Calculated properties

Q: What does ωB97M-V/SMD//B3LYP-D4 with 12 explicit outer waters plus a DLPNO-CCSD(T) correction found without them give for ligand substitution in water ([Cu(H2O)4]⁺ + C4H5NO4²⁻ ⇄ [Cu(C4H5NO4)(H2O)]⁻ + 3 H2O) (ligand, in any protonation state: iminodiacetate) (remark: the same calculation in ωB97M-V/SMD missed its lab check; the method's mean absolute error on like measurements is 2.3 log units; a structure keeps a stray imaginary mode)?
A: The lg K for complex formation at 25 °C is 9.2.

Task: estimate the PBE0-D3(BJ)/SMD//B3LYP-D4 with 12 explicit outer waters result for the aqueous equilibrium [In(H2O)6]³⁺ + C6H6NO6³⁻ ⇌ [In(C6H6NO6)(H2O)3] + 3 H2O (ligand, in any protonation state: nitrilotriacetate) (remark: the same calculation in ωB97M-V/SMD missed its lab check; the method's mean absolute error on like measurements is 2.2 log units).
Answer: lg K for complex formation at 25 °C 23.0

Q: What does r2SCAN-D4/SMD//B3LYP-D4 with no outer waters give for the aqueous equilibrium [Cd(H2O)7]²⁺ + C2H7NO ⇌ [Cd(C2H7NO)(H2O)4]²⁺ + 3 H2O (ligand, in any protonation state: ethanolamine) (remark: the same calculation in ωB97M-V/SMD missed its lab check; the method's mean absolute error on like measurements is 8.8 log units)?
A: The lg K for complex formation at 25 °C is 6.3.

Q: What does r2SCAN-D4/SMD//B3LYP-D4 with 12 explicit outer waters give for the aqueous equilibrium [Al(H2O)6]³⁺ + C6H5O3⁻ ⇌ [Al(C6H5O3)(H2O)4]²⁺ + 2 H2O (ligand, in any protonation state: maltolate) (remark: the same calculation in ωB97M-V/SMD missed its lab check; the method's mean absolute error on like measurements is 1.9 log units)?
A: The lg K for complex formation at 25 °C is 11.7.

Q: What does r2SCAN-D4/SMD//B3LYP-D4 with no outer waters give for the reaction [Ni(H2O)6]²⁺ + C2H2N3⁻ ⇌ [Ni(C2H2N3)(H2O)5]⁺ + H2O in aqueous solution (ligand, in any protonation state: 1,2,3-triazole) (remark: the same calculation in ωB97M-V/SMD missed its lab check; the method's mean absolute error on like measurements is 8.8 log units)?
A: The lg K for complex formation at 25 °C is 11.8.

Task: estimate the PBE0-D3(BJ)/SMD//B3LYP-D4 with no outer waters result for the reaction [Cu(H2O)6]²⁺ + HPO4²⁻ ⇌ [Cu(HPO4)(H2O)4] + 2 H2O in aqueous solution (ligand, in any protonation state: phosphate) (remark: the same calculation in ωB97M-V/SMD missed its lab check; the method's mean absolute error on like measurements is 8.8 log units).
Answer: lg K for complex formation at 25 °C 17.8

Q: What does LC-ωPBE-D3(BJ)/SMD//B3LYP-D4 with no outer waters give for [Al(H2O)6]³⁺(aq) + C2H3O3⁻(aq) ⇌ [Al(C2H3O3)(H2O)4]²⁺(aq) + 2 H2O (ligand, in any protonation state: glycolate) (remark: the same calculation in ωB97M-V/SMD missed its lab check; the method's mean absolute error on like measurements is 8.8 log units)?
A: The lg K for complex formation at 25 °C is 12.3.

Q: What does ωB97M-V/SMD//B3LYP-D4 with 12 explicit outer waters give for the addition of one CH2N5⁻ ligand to [Cu(H2O)4]⁺ in water to form neutral [Cu(CH2N5)(H2O)] with loss of 3 H2O (ligand, in any protonation state: 5-aminotetrazolate) (remark: this method missed its lab check; the method's mean absolute error on like measurements is 1.8 log units)?
A: The lg K for complex formation at 25 °C is 5.7 and the standard molar Gibbs energy of reaction at 25 °C is -32.5 kJ mol⁻¹.

Task: estimate the ωB97M-V/C-PCM//B3LYP-D4 with no outer waters result for the addition of one NO3⁻ ligand to [Fe(NO3)2(H2O)4]⁺ in water to form neutral [Fe(NO3)3(H2O)2] with loss of 2 H2O (ligand, in any protonation state: nitrate) (remark: the same calculation in ωB97M-V/SMD missed its lab check).
Answer: lg K for complex formation at 25 °C 10.4

Task: estimate the ωB97M-V/SMD//B3LYP-D4 with 12 explicit outer waters plus a DLPNO-CCSD(T) correction found without them result for the aqueous equilibrium [Ga(H2O)6]³⁺ + C3H6NO3⁻ ⇌ [Ga(C3H6NO3)(H2O)4]²⁺ + 2 H2O (ligand, in any protonation state: L-serinate) (remark: the same calculation in ωB97M-V/SMD missed its lab check; the method's mean absolute error on like measurements is 2.3 log units).
Answer: lg K for complex formation at 25 °C 11.9

Q: What does ωB97M-V/SMD//B3LYP-D4 with no outer waters give for the ligand substitution [Ni(NO3)(H2O)5]⁺ + NO3⁻ → [Ni(NO3)2(H2O)4] + H2O in aqueous solution (ligand, in any protonation state: nitrate) (remark: this method missed its lab check; the method's mean absolute error on like measurements is 8.1 log units)?
A: The lg K for complex formation at 25 °C is 0.1 and the standard molar Gibbs energy of reaction at 25 °C is -0.4 kJ mol⁻¹.

Q: What does PBE0-D3(BJ)/SMD//B3LYP-D4 with 12 explicit outer waters give for [YF2(H2O)6]⁺(aq) + F⁻(aq) ⇌ [YF3(H2O)4](aq) + 2 H2O (remark: the same calculation in ωB97M-V/SMD missed its lab check; the method's mean absolute error on like measurements is 2.2 log units)?
A: The lg K for complex formation at 25 °C is 3.9.